First-principles data

Within r2SCAN with independent particles and HSE06's gap, at 589 nm, BeSi3H6 [P-1] is found to have a birefringence Δn at 589 nm for a photon energy below the direct gap of 0.547 and a refractive index at 589 nm (for photon energies below the direct gap) of 2.04.
Within r2SCAN+rVV10 with independent particles and HSE06's gap, at 589 nm, Mg2Zn5Al2(Br2Cl)2(OH)14F4 [P-1] is found to have a birefringence Δn at 589 nm for a photon energy below the direct gap of 0.620.
Within r2SCAN with independent particles and HSE06's gap, at 589 nm, Hg2WO4 [P2_1/c] is found to have a birefringence Δn at 589 nm for a photon energy below the direct gap of 0.608 and a refractive index at 589 nm (for photon energies below the direct gap) of 2.40.
Cu12Ti4SiO16 [I23] was studied in r2SCAN with independent particles and HSE06's gap, at 589 nm, where its birefringence Δn at 589 nm for a photon energy below the direct gap equals 0.000 and its refractive index at 589 nm (for photon energies below the direct gap) equals 1.92.
Within r2SCAN with independent particles and HSE06's gap, at 589 nm, rock-salt BaO [Fm-3m] is found to have a birefringence Δn at 589 nm for a photon energy below the direct gap of 0.000 and a refractive index at 589 nm (for photon energies below the direct gap) of 1.97.
Within r2SCAN with independent particles and HSE06's gap, at 589 nm, Tl11Nb3O12(TeO3) [R3] is found to have a birefringence Δn at 589 nm for a photon energy below the direct gap of 0.012 and a refractive index at 589 nm (for photon energies below the direct gap) of 2.17.
Tl2BeSiS4 [C2] was studied in r2SCAN with independent particles and HSE06's gap, at 589 nm, where its birefringence Δn at 589 nm for a photon energy below the direct gap equals 0.087 and its refractive index at 589 nm (for photon energies below the direct gap) equals 2.52.
LiMg11HgAu5Al6O24 [P-1] was studied in r2SCAN with independent particles and HSE06's gap, at 589 nm, where its birefringence Δn at 589 nm for a photon energy below the direct gap equals 0.460 and its refractive index at 589 nm (for photon energies below the direct gap) equals 2.42.
Within r2SCAN with independent particles and HSE06's gap, at 589 nm, LiLaGaNbN4 [P3_1] is found to have a birefringence Δn at 589 nm for a photon energy below the direct gap of 0.009 and a refractive index at 589 nm (for photon energies below the direct gap) of 2.60.
Within r2SCAN+rVV10 with independent particles and HSE06's gap, at 589 nm, Dy9S8F11 [C2/m] (remark: 4f levels left out) is found to have a birefringence Δn at 589 nm for a photon energy below the direct gap of 0.233 and a refractive index at 589 nm (for photon energies below the direct gap) of 2.36.
Na2LaTcO6 [P2_1] was studied in r2SCAN with independent particles and HSE06's gap, at 589 nm, where its birefringence Δn at 589 nm for a photon energy below the direct gap equals 0.262 and its refractive index at 589 nm (for photon energies below the direct gap) equals 2.48.
KBeInSiS4 [C2] was studied in r2SCAN with independent particles and HSE06's gap, at 589 nm, where its birefringence Δn at 589 nm for a photon energy below the direct gap equals 0.132 and its refractive index at 589 nm (for photon energies below the direct gap) equals 2.35.
Within r2SCAN with independent particles and HSE06's gap, at 589 nm, GaN3 [C2/c] is found to have a birefringence Δn at 589 nm for a photon energy below the direct gap of 1.025 and a refractive index at 589 nm (for photon energies below the direct gap) of 2.52.
Cs3Ti2O2Br7 [Cmcm] was studied in r2SCAN with independent particles and HSE06's gap, at 589 nm, where its birefringence Δn at 589 nm for a photon energy below the direct gap equals 0.107 and its refractive index at 589 nm (for photon energies below the direct gap) equals 1.91.
Ba6Y17InO32 [Pm] was studied in r2SCAN+rVV10 with independent particles and HSE06's gap, at 589 nm, where its birefringence Δn at 589 nm for a photon energy below the direct gap equals 0.047 and its refractive index at 589 nm (for photon energies below the direct gap) equals 2.06.
Zn7Al2O14H14Br6F4 [P-1] was studied in r2SCAN+rVV10 with independent particles and HSE06's gap, at 589 nm, where its birefringence Δn at 589 nm for a photon energy below the direct gap equals 1.133.
CaMnO3 [R-3] was studied in r2SCAN+U with independent particles and r2SCAN+U's gap, at 589 nm, where its birefringence Δn at 589 nm for a photon energy below the direct gap equals 0.257 and its refractive index at 589 nm (for photon energies below the direct gap) equals 2.61.
KUS3 [Pnma] was studied in r2SCAN with independent particles and HSE06's gap, at 589 nm, where its birefringence Δn at 589 nm for a photon energy below the direct gap equals 0.193 and its refractive index at 589 nm (for photon energies below the direct gap) equals 2.56.
Hg2TaNbO6 [P1] was studied in r2SCAN with independent particles and HSE06's gap, at 589 nm, where its birefringence Δn at 589 nm for a photon energy below the direct gap equals 0.428 and its refractive index at 589 nm (for photon energies below the direct gap) equals 2.16.
ZrVO3 [R3c] was studied in r2SCAN+U with independent particles and r2SCAN+U's gap, at 589 nm, where its birefringence Δn at 589 nm for a photon energy below the direct gap equals 0.224 and its refractive index at 589 nm (for photon energies below the direct gap) equals 2.96.
Within r2SCAN with independent particles and HSE06's gap, at 589 nm, LaZn2NbN4 [I-42m] is found to have a birefringence Δn at 589 nm for a photon energy below the direct gap of 0.105 and a refractive index at 589 nm (for photon energies below the direct gap) of 2.82.
Within r2SCAN with independent particles and HSE06's gap, at 589 nm, LiMgAuAl2O5 [P2_1/m] is found to have a birefringence Δn at 589 nm for a photon energy below the direct gap of 0.406 and a refractive index at 589 nm (for photon energies below the direct gap) of 2.31.
Y4Si3H4Br4F10 [P-1] was studied in r2SCAN with independent particles and HSE06's gap, at 589 nm, where its birefringence Δn at 589 nm for a photon energy below the direct gap equals 0.112 and its refractive index at 589 nm (for photon energies below the direct gap) equals 1.78.
Within r2SCAN with independent particles and HSE06's gap, at 589 nm, Pb2TiO4 [P4_2/mbc] is found to have a birefringence Δn at 589 nm for a photon energy below the direct gap of 0.042 and a refractive index at 589 nm (for photon energies below the direct gap) of 2.51.